According to r²SCAN+rVV10, a C atom (in C5H7O2; bonded to O and 2 C; one of 2 alike) of reacted acetylacetone (enol) (split into C5H7O2 (on Al) and H (on O)) on bare α-Al2O3(1-102) (coverage 0.82 per nm²) (remark: other products may be lower) has an interatomic distance between bonded C and O atoms of 1.29 Å, a minimum bond distance r_min(C–C) of 1.39 Å, a d_max(C–C) of 1.50 Å and a z − z(top heavy atom of the adsorbate-free surface) of 2.5 Å.
According to HSE06 on r²SCAN geometries, an In atom (bonded to 5 O; 3.61 Å from the defect) at interstitial H (charge -1; as H on metal; nearest metals Zn at 1.6 Å, Zn at 1.6 Å, In at 2.9 Å, In at 2.9 Å and In at 3.2 Å) in amorphous In-Zn-O with In:Zn = 1:1 (remark: such values missed their lab check, which had only other elements; a learned potential made the glass; usually not the lowest form at this charge; includes a lasting rearrangement of the glass) has a quadrupole coupling constant C_Q of ¹¹⁵In of 204 MHz.
According to PBEsol (partly with r²SCAN force constants) + T-matrix, a vacancy on N's site in BN (F-43m) (charge +3) (remark: not checked against measurements; the defect's scattering is probably a little low; a charged defect's resonance can depend on the cell's size; a lower structure may have been missed; this charge state may not be the stable one) has a lowest resonance frequency of phonon scattering from scattering phase shifts, sharp and broad resonances alike of 18 THz.
According to r2SCAN, zinc on the hafnium site near the interface of a-HfO2 on a-InGaZnO4 (layer: amorphous HfO2, distance from interface 2: 0.5 Å, bonded atoms: 8 O) (remark: one site in one model; shallow levels aren't counted; includes a wider rearrangement of the stack) has a stable charge state at the VBM of amorphous InGaZnO4 of 2 e and a stable charge state with the Fermi level at the conduction band minimum of a-InGaZnO4 of -2 e.
According to HSE06, Li on Ga's site next to interstitial Li in wurtzite GaN (P63mc) (charge 0, spin 1/2, about Cs symmetry, nucleus: Li with 3 N at 1.96 to 2.05 Å, 1 Li at 2.03 Å and 4 Ga at 2.43 to 2.62 Å, part of the defect, 1.96 Å from the atom with the most spin) has a smallest-magnitude principal component of the ⁷Li HFC tensor of 6.40 MHz, an intermediate-magnitude principal value of the ⁷Li hyperfine tensor of 6.56 MHz and a largest-magnitude principal value of the ⁷Li hyperfine tensor of 19.0 MHz.
According to r2SCAN, In on Ge's site next to a vacancy of Ge in diamond-cubic Ge (Fd-3m) (at the measured lattice, charge -1) (remark: such values missed their lab check; the ground state's spin is unsure; one k-point can split like atoms by about 0.3 eV) has an initial-state ΔEB(Ge 2p) w.r.t. perfect crystal (avg. of 4 atoms at r = 4.9 Å from defect center, higher-valued of 2 site types at this r) of -0.09 eV.
At the r²SCAN on HSE06 geometries level, Ga_{i}-Mg_{Ga} in beta-Ga2O3 (C2/m) (charge +1, spin 1/2, on the Ga site with 6 O at a mean 2.00 Å, about C1 symmetry, nucleus: O with 3 Ga at 1.82 to 1.84 Å, 1.82 Å from the atom with the most spin) (remark: this charge is never the stable one; in a test radical the isotropic part was over 25% off the all-electron value) shows a Fermi contact hyperfine coupling a_iso of ¹⁷O of -88.1 MHz and an A_dip(¹⁷O) (A∥ = A_iso + 2A_dip) of -7.72 MHz.
According to harmonic transition-state theory on rev-vdW-DF2, the splitting of surface-bound CH3CHCH2N(CH3)CH3 into surface-bound CH3CHCHN(CH3)CH3 and one hydrogen adatom on the nickel/silicon-terminated (010) face of NiSi (b the shortest axis, c the longest) (remark: this method missed its lab check on barriers; a much lower path may exist) has a log10 of the forward rate constant in s⁻¹ at 200 °C of 2.6, a log10 of the forward rate constant in s⁻¹ at 300 °C of 4.7, a log10 of the forward rate constant in s⁻¹ at 400 °C of 6.2 and a common logarithm of the rate constant of the back reaction in s⁻¹ per site, at 300 °C and unit coverages of 5.7.
At the HISS + one-dimensional multiphonon theory with HSE06 coupling level, the point defect O_{i} in ordered Hf0.5Zr0.5O2 (Pc) (spin magnetic moments of 1 and 0 μB in charge states -1 and -2, respectively) (remark: one charge is never the lowest (negative U); the host also self-traps holes; from an extrapolated curve; near or past the s-wave limit, so it only shows fast capture; depends on where the coupling is taken; such values missed their lab check badly, and real capture can be far faster) shows a hole capture cross section by direct multiphonon emission at 300 K for the defect in charge state -2 of 2.4e-14 cm².
According to LAK on r²SCAN geometries, an O atom (bonded to 1 In and 2 Ga; 2.96 Å from the defect) at an O vacancy (charge 0; the missing O was bonded to 1 In, 1 Ga and 1 Zn; nearest metals Zn at 1.5 Å, In at 1.6 Å, Ga at 2.6 Å, Ga at 3.3 Å and In at 3.7 Å) in non-crystalline InGaZnO4 formed by cooling at 3 kelvin per picosecond (remark: such values missed their lab check; a learned potential made the glass; the sign means little, as η is near 1) has a ¹⁷O C_Q of -4.11 MHz.
According to r2SCAN, a Si vacancy near the interface of a pseudomorphic Ge layer grown on Si(001) (d = 3.4 Å into Si from interface 1, 4 bonded Si neighbours) (remark: one site in one model; a nearby site is lower; a lower state of another sort isn't counted; the defect moves or rebonds away from this site; the same calculation in HSE06 missed its lab check) has an effective U for charge state 0 of 0.29 eV and an effective U for charge state -1 of 0.03 eV.
At the HISS level, Ga on Zr's site in monoclinic ZrO2 (P21/c) (net spin 2 μB at charge +1 and 1 μB at charge 0, in a metastable form at charge 0) (remark: the same atoms are lower as another defect) shows a ΔQ (+1/0) of 4.52 amu^½ Å and a max. atomic displacement, +1/0 of 0.43 Å.
According to harmonic transition-state theory on r²SCAN+rVV10//rev-vdW-DF2, Ni(C2H5)Cl* + H* → NiCl* + C2H6* on Al-terminated NiAl(100) (remark: the same calculation in rev-vdW-DF2 missed its lab check on barriers) has a log10 of the forward rate constant in s⁻¹ at 200 °C, per site at unit coverages of 2.2, a log10 of the forward rate constant in s⁻¹ at 300 °C, per site at unit coverages of 4.2, a log10 of the forward rate constant in s⁻¹ at 400 °C, per site at unit coverages of 5.6 and a common logarithm of the rate constant of the back reaction in s⁻¹ per site, at 300 °C and unit coverages of 8.4.
According to PBEsol ΔSCF on HSE06 geometries, an O atom (bonded to 1 H at 1.00 Å, 1 Ga at 2.02 Å and 2 In at 2.18 to 2.44 Å; bonded to the added H; 3.0 Å into the amorphous In3GaZn2O8 from the interface) at an O vacancy with added 2 H (charge +4; 2.1 Å into the amorphous In3GaZn2O8 from the interface) in a stack of a-HfO2 on a-In3GaZn2O8 (remark: atoms' shifts narrowly missed their lab check; one small model of the interface; includes a wider rearrangement of the stack; the passivant doesn't stay bonded at the defect) has a defect-induced shift in the O 1s binding energy of the same atom of 2.36 eV, an O 1s initial-state shift referenced to the same atom without the defect of 1.88 eV and a final-state relaxation contribution to the O 1s BE shift vs. the same atom with no defect of 0.48 eV.
According to HSE06 on r²SCAN geometries, Se on Si's site at the perfect screw dislocation in Si (Fd-3m) (Burgers vector 1/2⟨110⟩, line along ⟨110⟩, core structure: glide set, reconstructed with a double period, one defect per 15.4 Å of line) (remark: the same calculation in r2SCAN missed its lab check; the clean core has a lower form, which was corrected for) has a segregation energy to the dislocation with EF at VBM + 0.22 eV, sign chosen so that positive means attraction of 0.71 eV and a segregation energy to the dislocation with EF at VBM + 0.95 eV, sign chosen so that positive means attraction of 1.35 eV.
According to r²SCAN+rVV10, the reaction Si-O + H2 → Si-H + H-O of one molecule with one Si-O bond in MgSiO3 with an amorphous structure (averaged over 3 representative bonds) (remark: barely checked against measurements; a learned potential made the glass; probably about 0.2 eV too low, to judge by coupled cluster on molecules; the search is unsure in glasses with a metal; at some sites a higher saddle may lie on the way; at some sites it includes the molecule's move from another atom, where it may react more easily) has a barrier height from the molecule's lowest-energy configuration adjacent to the bond of 2.06 eV.
According to RPBE on r²SCAN geometries, the point defect Rh_{C} in hexagonal WC (P-6m2) (remark: not checked against measurements) has a solution energy of Rh relative to bulk Rh and diamond of 7.26 eV.
According to r²SCAN-D4//ωB97X-D3(BJ), the MoCl5···CH3C(O)OH reactant complex on the gas-phase protonolysis pathway to Mo(CH3C(O)O)Cl4 + HCl (doublet spin state) (remark: not checked against measurements) has an enthalpy change from the free reactants at 298 K of -84.5 kJ mol⁻¹.
According to transition-state theory on RPBE//r²SCAN+rVV10, the etch step CCl4(g) → CCl3 (on 2 Mg) + Cl (on 2 Mg), where the CCl3 is held only through its Cl, with no bond from its C to the surface (CCl4 breaking its C-Cl bond) on bare MgO(100) (1.41 nm² cell) (remark: not checked against measurements; the saddle may be that of another motion) has a log10(r/s⁻¹) for barrier crossing per vacant site from the gas at 1 Torr and 25 °C of -27.1, a log10(r/s⁻¹) for barrier crossing per vacant site from the gas at 1 Torr and 250 °C of -13.7 and a log10(r/s⁻¹) for barrier crossing per vacant site from the gas at 1 Torr and 600 °C of -6.4.
According to PBEsol on HSE06 geometries, S_{O}-Hf_{Si} in α-quartz SiO2 (charge +1, spin 1/2, about C1 symmetry, nucleus: Si with 3 O at 1.60 Å and 1 S at 2.13 Å, 2.13 Å from the atom with the most spin) (remark: the isotropic part lacks core polarization) has a Si-29 contact hyperfine constant of 24.5 MHz and a ²⁹Si dipolar hyperfine coupling T (A∥ = a_iso + 2T) of 0.44 MHz.
At the r2SCAN level, Ti on Si's site next to interstitial H in 4H-SiC (P63mc) (on the quasi-cubic site of Si, net spin 1 μB at charge 0 and 0 μB at charge -1, in a metastable form at charge 0) (remark: one charge is never the lowest (negative U); such values missed their lab check) shows a spectral width of the emission at T = 0 K (e⁻ capture, initial q = 0) of 0.40 eV.
According to rev-vdW-DF2, the reaction Al(CH3CH(CH2)CH3)2(N(CH3)2)* → Al(CH3CH(CH2)CH3)2* + N(CH3)2* on Al-terminated D023-ZrAl3(110) has a stretched Al-N bond length in the TS geometry (bond breaking) of 2.97 Å, an absolute value of the transition-state imaginary frequency, frozen slab of 130 cm⁻¹, a Bader charge on the adsorbate in the transition state (net) of -1.32 e and an E_ZPE(TS) − E_ZPE(IS) of -0.05 eV.
According to G0W0@ωB97X-D3(BJ)//ωB97X-D3(BJ), gaseous Si(NEt2)(OMe)3 (name: (diethylamino)trimethoxysilane) (remark: not checked against measurements) has a binding energy of occupied level 23, counted from the highest, with levels of like energy grouped of 20.8 eV, a binding energy of occupied level 24, counted from the highest, with levels of like energy grouped of 22.4 eV, a binding energy of occupied level 25, counted from the highest, with levels of like energy grouped of 23.1 eV, a binding energy of occupied level 26, counted from the highest, with levels of like energy grouped of 24.3 eV, a binding energy of occupied level 27, counted from the highest, with levels of like energy grouped of 27.7 eV and a binding energy of occupied level 28, counted from the highest, with levels of like energy grouped of 30.8 eV.
According to G0W0@ωB97X-D3(BJ)//ωB97X-D3(BJ), gaseous SiEt4 (name: tetraethylsilane) has a binding energy of occupied level 7, counted from the highest, with levels of like energy grouped of 14.4 eV, a binding energy of occupied level 8, counted from the highest, with levels of like energy grouped of 15.5 eV, a binding energy of occupied level 9, counted from the highest, with levels of like energy grouped of 15.9 eV and a binding energy of occupied level 10, counted from the highest, with levels of like energy grouped of 19.8 eV.